Relaxed structures from a DFT study of Bi on As's site at the As core of the 90° Shockley partial in GaAs (F-43m)

They can include metastable forms and reference structures, such as a clean host or a free molecule. Learned potentials proposed many of the starting structures, and made any amorphous part.

The defect in the dipole's cell (As287BiGa288, charge -2), relaxed in r2SCAN:
576
Lattice="19.6274 -19.6999 0.0151 21.968 19.6999 -0.0305 0 0 16.0337" pbc="T T T"
As 20.427 -16.831 0.017
Ga 22.715 -16.005 0.014
As 15.674 -13.538 0.015
As 22.614 -13.55 0.008
Ga 17.992 -12.716 0.015
As 10.977 -10.261 0.019
As 17.962 -10.254 0.009
Ga 20.28 -9.438 0.005
As 20.312 -6.979 0.005
Ga 29.466 -6.313 0.029
Ga 22.628 -6.156 0
Ga 8.594 -6.119 0.015
As 29.507 -3.911 0.033
As 8.502 -3.662 0.017
As 22.744 -3.697 -0.001
As 36.196 -3.739 0.029
Ga 3.81 -2.867 0.015
Ga 18.183 -2.869 -0.003
Ga 25.065 -2.868 -0.003
As 31.399 -0.623 -0.011
As 18.522 -0.424 -0.005
As 38.18 -0.428 0.01
Ga 1.118 0.411 0.028
As 35.433 2.821 0.01
As 21.139 2.871 -0.008
As 28.148 2.888 0.008
Ga 30.596 3.563 0.045
Ga 23.474 3.704 -0.006
Ga 37.737 3.698 0
Ga 16.639 3.754 -0.006
As 30.603 6.071 0.008
As 16.709 6.19 -0.003
As 23.582 6.162 -0.007
Ga 32.936 6.942 0
Ga 19.002 6.999 -0.01
Ga 25.914 6.976 -0.004
As 19.019 9.445 -0.006
As 25.945 9.439 -0.007
Ga 14.423 10.226 0.011
Ga 21.317 10.27 -0.012
Ga 28.275 10.254 0.002
As 14.391 12.663 0.043
As 21.277 12.723 -0.013
As 28.246 12.721 -0.009
Ga 16.663 13.519 0.001
Ga 23.579 13.546 -0.015
As 23.474 15.999 -0.02
Ga 18.829 16.817 -0.007
Ga 31.752 -3.004 0.077
As 3.459 -0.417 0.081
Ga 7.911 0.397 0.058
Ga 35.829 0.352 0.116
Ga 27.701 0.472 0.075
Ga 13.882 0.619 0.267
Ga 11.64 0.611 1.301
Ga 12.174 -6.053 1.942
As 12.236 -3.57 1.851
As 10.968 2.932 1.893
Ga 8.703 7.011 1.942
As 16.98 -16.823 2.022
Ga 19.277 -15.992 2.022
As 19.167 -13.537 2.015
As 26.045 -13.509 1.987
Ga 14.466 -12.749 2.021
Ga 21.47 -12.72 2.011
As 14.462 -10.264 2.01
As 21.431 -10.264 2.007
As 28.307 -10.261 1.983
Ga 30.625 -9.52 2.003
Ga 9.815 -9.394 2.026
Ga 16.795 -9.435 2.015
Ga 23.732 -9.439 2.005
As 30.618 -7.104 2.012
As 16.832 -6.967 2.018
As 23.753 -6.988 2.003
As 9.826 -6.9 2.015
Ga 19.167 -6.154 2.011
Ga 26.059 -6.184 1.995
As 5.026 -3.671 2.027
As 19.291 -3.694 2.017
As 26.142 -3.731 1.997
Ga 21.627 -2.861 2.004
Ga 28.443 -2.937 1.985
Ga 14.678 -2.811 1.976
Ga 35.09 -2.814 2.027
As 28.745 -0.484 2.014
As 21.91 -0.409 2.008
As 34.528 -0.448 2.006
Ga 17.491 0.411 2.026
Ga 24.248 0.43 1.977
Ga 39.304 0.419 1.993
As 4.237 2.869 2.002
As 17.713 2.869 1.998
As 24.624 2.876 1.997
Ga 34.178 3.557 2.02
Ga 20.016 3.701 1.999
Ga 26.998 3.704 2.021
Ga 6.49 3.751 1.961
Ga 13.211 3.821 1.964
As 34.103 6.066 1.999
As 13.27 6.238 1.994
As 20.126 6.157 1.995
As 27.079 6.166 2.01
Ga 29.445 6.926 2.021
Ga 15.572 6.994 1.999
Ga 22.435 6.99 1.996
As 15.578 9.429 2.007
As 22.47 9.448 1.994
As 29.464 9.421 2.004
Ga 17.866 10.256 1.997
Ga 24.784 10.275 1.995
As 17.825 12.701 1.996
As 24.758 12.735 1.992
Ga 20.111 13.533 1.991
Ga 27.078 13.568 1.997
As 20.006 15.981 1.985
Ga 22.284 16.817 1.983
As 21.988 19.273 1.993
Ga 32.873 -6.204 2.061
As 32.848 -3.765 2.111
Ga 7.345 -2.793 2.064
As 15.202 -0.402 2.056
Ga 4.654 0.422 2.07
As 31.743 2.729 2.08
As 7.037 -0.339 2.204
Ga 31.145 0.306 2.213
As 11.75 -0.362 3.629
Ga 35.863 0.367 3.836
Ga 11.187 -2.751 3.911
Ga 27.625 0.374 3.946
Ga 9.857 3.802 3.924
As 9.848 6.232 3.938
As 20.439 -16.825 4.025
Ga 22.728 -15.997 4.025
As 15.684 -13.539 4.018
As 22.618 -13.546 4.015
Ga 17.999 -12.716 4.018
Ga 24.908 -12.722 4.006
As 10.977 -10.268 4.024
As 17.969 -10.257 4.014
As 24.863 -10.276 4.004
Ga 27.16 -9.477 3.991
Ga 13.299 -9.393 4.005
Ga 20.286 -9.44 4.011
As 20.319 -6.983 4.01
As 27.156 -7.045 3.997
As 13.317 -6.902 3.983
Ga 29.466 -6.328 3.996
Ga 22.632 -6.154 4.006
Ga 15.672 -6.112 4.02
Ga 8.671 -6.003 4.025
As 29.46 -3.918 3.973
As 22.747 -3.7 4.005
As 36.23 -3.741 3.997
As 15.767 -3.645 4.03
As 8.698 -3.495 4.031
Ga 3.786 -2.878 4.021
Ga 18.147 -2.85 4.019
Ga 25.062 -2.876 3.998
As 3.456 -0.422 4.024
As 25.313 -0.424 3.994
As 38.211 -0.423 3.99
Ga 1.139 0.419 4.009
Ga 14.047 0.394 4.043
Ga 20.828 0.426 4.039
As 28.145 2.81 4.018
As 35.45 2.828 4.007
As 14.283 2.867 3.951
As 21.142 2.876 4.005
As 7.573 2.997 3.991
Ga 16.577 3.685 3.995
Ga 23.477 3.709 3.998
Ga 37.751 3.701 3.99
As 16.68 6.14 3.998
As 30.601 6.064 4.046
As 23.59 6.172 3.999
Ga 32.939 6.933 4.003
Ga 12.141 7.012 4
Ga 18.978 6.968 3.997
Ga 25.919 7.007 4.004
As 12.136 9.434 4.007
As 19.008 9.421 3.995
As 25.964 9.473 4
Ga 14.433 10.229 4.009
Ga 21.306 10.256 3.998
Ga 28.302 10.298 3.999
As 14.41 12.661 4.02
As 21.27 12.709 3.994
As 28.305 12.784 3.994
Ga 16.682 13.518 4
Ga 23.569 13.537 3.994
As 23.459 15.989 3.99
Ga 18.858 16.821 3.99
Ga 31.679 -3.031 4.146
As 18.489 -0.405 4.082
Ga 30.589 3.556 4.077
Ga 8.073 0.608 4.29
As 31.21 -0.632 4.635
Ga 10.309 0.6 5.327
As 28.923 -0.615 5.752
As 34.886 -0.453 5.905
As 10.941 2.922 5.904
As 16.972 -16.822 6.031
Ga 19.275 -15.995 6.031
As 19.165 -13.537 6.025
As 26.045 -13.503 6.024
Ga 14.506 -12.707 6.018
Ga 21.47 -12.72 6.022
As 21.432 -10.264 6.017
As 28.31 -10.258 5.995
As 14.481 -10.236 6.006
Ga 30.613 -9.477 6.019
Ga 9.815 -9.396 6.025
Ga 16.811 -9.425 6.016
Ga 23.734 -9.438 6.007
As 16.848 -6.965 6.01
As 23.757 -6.988 6.009
As 30.609 -7.05 6.021
As 9.823 -6.903 6.027
Ga 19.18 -6.152 6.013
Ga 26.065 -6.191 6.003
Ga 12.169 -6.054 6.006
As 5.001 -3.7 6.016
As 19.305 -3.697 6.009
As 26.143 -3.744 6.001
As 12.221 -3.567 6.005
Ga 28.453 -3.011 5.963
Ga 21.641 -2.863 6.01
Ga 35.098 -2.918 5.994
Ga 7.306 -2.812 6.015
As 21.958 -0.414 6.022
Ga 24.276 0.438 6.008
Ga 39.321 0.425 5.982
As 4.234 2.877 6.018
As 17.687 2.867 6.008
As 24.616 2.884 6.004
Ga 13.232 3.71 5.967
Ga 20.004 3.694 6.003
Ga 26.982 3.698 5.987
Ga 34.256 3.673 6.017
Ga 6.497 3.756 6.02
As 34.156 6.144 6.007
As 13.26 6.156 5.985
As 20.116 6.154 6.004
As 27.074 6.164 6.003
Ga 8.71 7.005 5.959
Ga 15.554 6.968 6
Ga 22.429 6.982 6.001
Ga 29.425 6.961 6.017
As 15.573 9.409 6.006
As 22.465 9.44 6.002
As 29.456 9.443 6.008
Ga 17.866 10.235 5.999
Ga 24.777 10.27 6.001
As 17.835 12.679 5.991
As 24.747 12.725 5.998
Ga 20.117 13.531 6
Ga 27.065 13.546 5.993
As 20.018 15.983 5.994
Ga 22.296 16.825 5.999
As 22.029 19.287 6.003
Ga 32.906 -6.273 6.05
As 32.88 -3.846 6.088
Ga 14.631 -2.782 6.056
As 6.755 -0.402 6.096
Ga 4.477 0.414 6.062
Ga 17.301 0.423 6.076
As 31.927 2.798 6.099
As 14.913 -0.332 6.198
Ga 32.624 0.406 6.329
As 10.198 -0.388 7.636
Ga 10.811 -2.775 7.913
As 25.495 -0.414 7.934
Ga 27.901 0.414 7.86
Ga 35.939 0.37 7.918
Ga 9.871 3.771 7.924
As 20.437 -16.825 8.039
Ga 22.724 -15.995 8.034
As 15.679 -13.534 8.029
As 22.625 -13.537 8.026
Ga 17.998 -12.712 8.03
Ga 24.906 -12.677 8.016
As 10.979 -10.254 8.034
As 17.967 -10.25 8.025
As 24.878 -10.233 8.013
Ga 13.31 -9.417 8.013
Ga 20.287 -9.432 8.021
Ga 27.183 -9.433 7.999
As 20.322 -6.973 8.021
As 27.203 -6.987 8.008
As 13.349 -6.943 7.989
Ga 29.512 -6.2 8.02
Ga 8.593 -6.116 8.032
Ga 15.697 -6.14 8.016
Ga 22.641 -6.148 8.015
As 36.236 -3.788 7.987
As 8.501 -3.66 8.035
As 15.823 -3.684 8.011
As 22.765 -3.688 8.013
As 29.568 -3.747 8.013
Ga 3.814 -2.869 8.038
Ga 18.181 -2.866 8.017
Ga 25.09 -2.856 8
As 18.517 -0.421 8.017
As 38.249 -0.435 7.994
Ga 20.837 0.426 8.005
As 35.452 2.817 8.019
As 7.628 2.877 8
As 21.135 2.876 8.01
As 28.188 2.86 7.964
As 14.357 2.997 8.005
Ga 30.601 3.617 8.04
Ga 23.471 3.709 8.006
Ga 37.758 3.704 8.012
Ga 16.636 3.758 8.011
As 30.603 6.106 8.016
As 9.84 6.204 7.957
As 16.706 6.193 8.009
As 23.579 6.167 8.008
Ga 12.139 6.977 7.983
Ga 19 7.001 8.009
Ga 25.908 6.989 8.003
Ga 32.942 6.953 8.007
As 12.136 9.404 7.989
As 19.018 9.446 8.01
As 25.942 9.448 8.006
Ga 14.434 10.201 8.015
Ga 21.317 10.269 8.007
Ga 28.272 10.259 8.014
As 14.413 12.632 8.036
As 21.279 12.72 8.007
As 28.245 12.724 8.006
Ga 16.691 13.474 7.994
Ga 23.581 13.546 8.007
As 23.478 15.998 8.005
Ga 18.857 16.801 7.997
As 3.474 -0.416 8.111
Ga 1.142 0.418 8.066
Ga 7.909 0.396 8.077
Ga 31.887 -3.027 8.151
Ga 13.878 0.618 8.287
As 32.465 -0.638 8.597
Ga 11.638 0.61 9.32
As 34.704 -0.615 9.786
As 12.236 -3.568 9.868
As 28.797 -0.463 9.908
As 10.967 2.931 9.911
As 16.984 -16.819 10.039
Ga 19.285 -15.988 10.042
As 19.169 -13.534 10.032
As 26.044 -13.508 10.004
Ga 14.468 -12.748 10.033
Ga 21.473 -12.715 10.028
As 14.463 -10.263 10.025
As 21.438 -10.259 10.023
As 28.303 -10.261 9.999
Ga 30.616 -9.518 10.003
Ga 9.817 -9.39 10.041
Ga 16.796 -9.434 10.03
Ga 23.74 -9.429 10.021
As 30.61 -7.099 10.003
As 16.835 -6.965 10.034
As 23.769 -6.977 10.017
As 9.826 -6.897 10.031
Ga 19.172 -6.151 10.025
Ga 26.077 -6.167 10.011
Ga 12.174 -6.05 9.959
As 5.027 -3.673 10.049
As 19.301 -3.691 10.03
As 26.175 -3.711 10.004
Ga 35.116 -3.031 10.006
Ga 21.64 -2.855 10.014
Ga 28.486 -2.923 10.02
Ga 14.678 -2.809 9.995
As 21.961 -0.407 9.999
Ga 17.488 0.416 10.045
Ga 24.327 0.424 9.955
Ga 39.288 0.426 10.012
As 4.239 2.87 10.023
As 17.712 2.874 10.015
As 24.639 2.877 9.996
Ga 34.157 3.564 10.011
Ga 20.016 3.706 10.017
Ga 27.011 3.694 9.989
Ga 6.491 3.752 9.979
Ga 13.21 3.819 9.981
As 34.102 6.071 10.007
As 13.27 6.235 10.01
As 20.123 6.162 10.015
As 27.084 6.161 9.997
Ga 29.44 6.945 10.032
Ga 8.702 7.01 9.958
Ga 15.573 6.988 10.016
Ga 22.435 6.99 10.015
As 15.579 9.421 10.024
As 22.468 9.448 10.015
As 29.463 9.433 10.017
Ga 17.867 10.25 10.017
Ga 24.784 10.273 10.015
As 17.826 12.695 10.018
As 24.758 12.733 10.014
Ga 20.112 13.527 10.012
Ga 27.078 13.566 10.017
As 20.004 15.978 10.007
Ga 22.283 16.817 10.006
As 21.975 19.274 10.016
Ga 32.902 -6.332 10.08
Ga 7.345 -2.794 10.084
As 15.202 -0.4 10.075
Ga 4.658 0.422 10.098
As 31.709 2.785 10.084
As 32.882 -3.919 10.154
As 7.04 -0.34 10.226
Ga 31.077 0.394 10.279
As 11.75 -0.362 11.649
Ga 11.188 -2.751 11.929
Ga 27.68 0.444 11.86
Ga 9.856 3.8 11.94
As 20.437 -16.827 12.046
Ga 22.728 -15.998 12.044
As 15.671 -13.549 12.034
As 22.616 -13.546 12.033
Ga 17.992 -12.724 12.034
Ga 24.907 -12.722 12.023
As 10.98 -10.262 12.039
As 17.966 -10.262 12.029
As 24.863 -10.275 12.021
Ga 27.16 -9.472 12.009
Ga 13.301 -9.389 12.021
Ga 20.284 -9.442 12.026
As 20.321 -6.983 12.023
As 27.161 -7.039 12.015
As 13.32 -6.899 11.998
Ga 29.478 -6.327 12.002
Ga 22.636 -6.151 12.018
Ga 15.675 -6.11 12.036
Ga 8.672 -6.005 12.043
As 29.501 -3.919 11.994
As 22.762 -3.694 12.014
As 15.772 -3.643 12.045
As 8.699 -3.497 12.049
Ga 3.782 -2.879 12.041
Ga 25.083 -2.867 12.006
Ga 18.154 -2.848 12.03
As 3.442 -0.424 12.045
As 25.368 -0.412 11.989
As 38.097 -0.431 11.952
Ga 1.119 0.416 12.036
Ga 20.857 0.422 12.033
Ga 35.711 0.397 11.956
As 35.408 2.847 12.012
As 14.283 2.869 11.97
As 21.152 2.874 12.014
As 28.145 2.87 12.006
As 7.574 2.995 12.008
Ga 16.577 3.688 12.014
Ga 23.489 3.703 12.006
Ga 37.742 3.687 12.003
As 16.678 6.143 12.021
As 9.845 6.229 11.953
As 23.596 6.166 12.011
Ga 32.941 6.941 12.019
Ga 12.137 7.013 12.011
Ga 18.977 6.972 12.019
Ga 25.93 6.988 12.012
As 12.129 9.434 12.012
As 19.003 9.426 12.022
As 25.968 9.459 12.013
Ga 14.437 10.196 12.037
Ga 21.303 10.256 12.019
Ga 28.302 10.295 12.019
As 21.264 12.711 12.02
As 28.306 12.781 12.014
Ga 16.678 13.498 12.029
Ga 23.566 13.535 12.015
As 23.453 15.988 12.013
Ga 18.842 16.816 12.005
As 36.221 -3.755 12.052
Ga 31.743 -3.045 12.133
As 18.509 -0.404 12.087
Ga 14.048 0.396 12.061
Ga 30.58 3.61 12.096
As 30.597 6.099 12.06
As 14.417 12.618 12.066
Ga 8.076 0.608 12.31
As 31.429 -0.642 12.431
Ga 10.311 0.601 13.346
As 10.941 2.924 13.922
As 16.949 -16.829 14.047
Ga 19.259 -16.006 14.045
As 19.152 -13.548 14.042
As 26.041 -13.508 14.04
Ga 14.503 -12.708 14.04
Ga 21.459 -12.731 14.038
As 21.419 -10.275 14.033
As 28.304 -10.267 14.011
As 14.48 -10.238 14.022
Ga 23.72 -9.454 14.023
Ga 30.609 -9.488 14.03
Ga 9.817 -9.399 14.045
Ga 16.81 -9.427 14.032
As 30.594 -7.068 14.038
As 16.848 -6.966 14.025
As 23.735 -7.007 14.025
As 9.825 -6.906 14.044
Ga 19.181 -6.153 14.026
Ga 26.037 -6.215 14.021
Ga 12.171 -6.055 14.023
As 26.104 -3.774 14.023
As 5.001 -3.703 14.033
As 19.309 -3.698 14.021
As 12.225 -3.567 14.021
Ga 28.437 -3.171 14.029
Ga 21.646 -2.865 14.019
Ga 7.305 -2.814 14.032
Bi 28.976 -0.565 13.965
As 34.872 -0.464 14.046
As 21.969 -0.417 14.024
Ga 24.288 0.439 14.006
Ga 39.214 0.41 14.001
As 4.233 2.873 14.035
As 17.692 2.866 14.023
As 24.618 2.883 14.02
Ga 13.232 3.715 13.983
Ga 20.012 3.689 14.016
Ga 26.983 3.689 14.02
Ga 6.496 3.753 14.036
As 20.121 6.15 14.02
As 34.152 6.148 14.025
As 13.257 6.162 14.001
As 27.077 6.156 14.023
Ga 8.706 6.999 13.974
Ga 15.553 6.968 14.026
Ga 22.435 6.976 14.016
As 15.569 9.409 14.044
As 22.467 9.435 14.018
As 29.457 9.44 14.03
Ga 17.858 10.246 14.027
Ga 24.782 10.258 14.017
As 17.82 12.694 14.035
As 24.749 12.716 14.014
Ga 20.103 13.54 14.021
Ga 27.066 13.543 14.011
As 19.995 15.995 14.019
Ga 22.278 16.828 14.015
As 21.959 19.286 14.007
Ga 32.889 -6.282 14.075
As 32.851 -3.863 14.117
Ga 35.062 -2.927 14.053
Ga 14.635 -2.781 14.071
As 6.755 -0.404 14.112
Ga 4.476 0.411 14.076
Ga 17.314 0.421 14.085
As 31.904 2.8 14.086
Ga 34.221 3.68 14.052
Ga 29.428 6.957 14.05
As 14.922 -0.331 14.212
Ga 32.618 0.407 14.237
As 10.2 -0.389 15.652
Ga 10.812 -2.776 15.929
Ga 9.871 3.773 15.941
Ga 24.894 -12.696 16.032
As 24.856 -10.259 16.031
Ga 27.158 -9.471 16.017
Ga 13.308 -9.422 16.031
As 27.156 -7.04 16.026
As 13.349 -6.946 16.006
Ga 15.697 -6.142 16.032
As 15.824 -3.686 16.026
As 25.375 -0.413 16.008
Ga 20.843 0.421 16.014
As 7.629 2.877 16.016
As 14.358 2.999 16.02
As 9.84 6.205 15.974
Ga 12.139 6.983 16.001
As 12.132 9.411 16.009
